HSE06 on r2SCAN+rVV10 geometries gives a slab model of the orthorhombic Pca21 ZrO$_2$ (011) surface (free-standing, 6 cation layers) (polarization along c, 1 OH⁻ adsorbed on the positive surface and 1 H⁺ on the negative surface per 38 Å² cell) (remark: not checked against measurements; sensitive to the arrangement of H; the k-mesh can miss a band edge) an electron affinity (from the bulk band edge, polarization's positive face) of 2.53 eV and an electron affinity (from the bulk band edge, polarization's negative face) of 1.36 eV.
one-shot HSE06 on r2SCAN+rVV10 orbitals and geometries predicts that a slab model of the orthorhombic Pca21 HfO$_2$ (101) surface (free-standing, 8 cation layers) (c as the polar axis, uptake of 1 HF per surface in a 36 Å² cell) (remark: not checked against measurements; sensitive to the arrangement of H; the k-mesh can miss a band edge) has an electron affinity (from the bulk band edge, polarization's positive face) of 1.20 eV and an electron affinity (from the bulk band edge, polarization's negative face) of 3.81 eV.
HSE06 on r2SCAN+rVV10 geometries predicts that a free-standing (011) film of 4 cation layers cut from polar orthorhombic (Pca21) Hf0.5Zr0.5O2 (polar axis c, Hf and Zr in alternate planes, bare) (remark: not checked against measurements; it may have no barrier to the lower form; only metastable; the k-mesh can miss a band edge) has an electron affinity (from the bulk band edge, polarization's positive face) of 1.24 eV and an electron affinity (from the bulk band edge, polarization's negative face) of 1.78 eV.